{"compound": "non-crystalline Ga-Zn oxide of metal composition Ga:Zn = 5:1", "system": "Ga atom (bonded to 5 O; 3.65 Å from the defect) at an O vacancy holding one H (charge +1; as H on metal; the missing O was bonded to 3 Ga; nearest metals Ga at 1.6 Å, Ga at 1.9 Å, Ga at 2.3 Å, Ga at 3.2 Å and Ga at 3.6 Å)", "method": "r2SCAN", "remark": "such values missed their lab check; a learned potential made the glass; includes a lasting rearrangement of the glass", "C_Q(⁷¹Ga) [MHz]": -22.4, "EFG tensor asymmetry": 0.60}
{"compound": "non-crystalline Ga-Zn oxide of metal composition Ga:Zn = 2:1", "system": "Ga atom (bonded to 4 O; 2.77 Å from the defect) at interstitial H (charge +1; as a hydroxyl; nearest metals Ga at 2.4 Å, Zn at 2.5 Å, Zn at 2.6 Å, Ga at 2.8 Å and Ga at 3.1 Å)", "method": "r2SCAN", "remark": "such values missed their lab check; a learned potential made the glass", "C_Q(⁷¹Ga) [MHz]": 18.2, "EFG tensor asymmetry": 0.84}
{"compound": "Ga2O3 in the amorphous phase", "system": "Ga atom (bonded to 4 O; 3.67 Å from the defect) at an O vacancy with one H 2.4 Å away (charge -1; as H on metal; the missing O was bonded to 4 Ga; the metals nearest to the vacant site are Ga at 1.2 Å, Ga at 1.5 Å, Ga at 3.2 Å, Ga at 3.4 Å and Ga at 3.4 Å)", "method": "LAK on r2SCAN geometries", "remark": "such values missed their lab check; a learned potential made the glass; metals trap two of the electrons", "C_Q(⁷¹Ga) [MHz]": 15.0}
{"compound": "non-crystalline Ga-Zn oxide of metal composition Ga:Zn = 1:1", "system": "Ga atom (bonded to 4 O at 1.79 to 1.87 Å), melt-quench model no. 5, without defects", "method": "r2SCAN with semicore states", "remark": "such values missed their lab check; a learned potential made the glass", "C_Q(⁷¹Ga) [MHz]": -21.5}
{"compound": "non-crystalline In-Ga oxide of metal composition In:Ga = 1:2", "system": "Ga atom (bonded to 4 O; 3.46 Å from the defect) at an O vacancy (charge +2; the missing O was bonded to 2 In and 1 Ga; nearest metals In at 2.1 Å, Ga at 2.2 Å, In at 2.5 Å, In at 2.9 Å and In at 3.1 Å)", "method": "HSE06 on r2SCAN geometries", "remark": "such values missed their lab check; a learned potential made the glass; includes a lasting rearrangement of the glass", "C_Q(⁷¹Ga) [MHz]": 15.5}
{"compound": "non-crystalline In-Ga oxide of metal composition In:Ga = 1:5", "system": "Ga atom (bonded to 5 O; 3.03 Å from the defect) at interstitial H (charge -1; as H on metal; nearest metals In at 1.8 Å, Ga at 2.5 Å, Ga at 2.7 Å, Ga at 2.9 Å and Ga at 3.0 Å)", "method": "r2SCAN", "remark": "such values missed their lab check; a learned potential made the glass; usually not the lowest form at this charge", "C_Q(⁷¹Ga) [MHz]": -17.1, "EFG tensor asymmetry": 0.76}
{"compound": "amorphous mixed oxide of indium, gallium and zinc in the atomic proportions 1:3:6", "system": "Ga atom (bonded to 4 O; 3.87 Å from the defect) at interstitial H (charge -1; as H on metal; nearest metals Zn at 1.7 Å, Ga at 1.7 Å, Zn at 2.5 Å, Zn at 2.9 Å and Zn at 3.1 Å)", "method": "LAK on r2SCAN geometries", "remark": "such values missed their lab check; a learned potential made the glass; usually not the lowest form at this charge", "C_Q(⁷¹Ga) [MHz]": -18.0}
{"compound": "amorphous mixed oxide of indium, gallium and zinc in the atomic proportions 1:4:1", "system": "Ga atom (bonded to 4 O; 3.52 Å from the defect) at an O vacancy (charge +2; the missing O was bonded to 1 Ga and 2 Zn; nearest metals Ga at 2.2 Å, Zn at 2.4 Å, Zn at 2.6 Å, Ga at 3.2 Å and Ga at 3.5 Å)", "method": "HSE06 on r2SCAN geometries", "remark": "such values missed their lab check; a learned potential made the glass; includes a lasting rearrangement of the glass", "C_Q(⁷¹Ga) [MHz]": -19.6}
{"compound": "amorphous mixed oxide of indium, gallium and zinc in the atomic proportions 2:3:1", "system": "Ga atom (bonded to 4 O; 3.89 Å from the defect) at an O vacancy holding one H (charge +1; as H on metal; the missing O was bonded to 2 In and 1 Ga; nearest metals Ga at 1.9 Å, In at 1.9 Å, In at 2.5 Å, Ga at 2.9 Å and Zn at 3.0 Å)", "method": "LAK on r2SCAN geometries", "remark": "such values missed their lab check; a learned potential made the glass", "C_Q(⁷¹Ga) [MHz]": -10.2}